DFT results

Within HSE06 at r²SCAN's lattice, Be on Si's site in alpha-quartz SiO2 (space group P3221) (charge -2, C2 symmetry) is found to have a ⟨d(Be–O)⟩ over 4 O neighbors of the defect Be of 1.623 Å.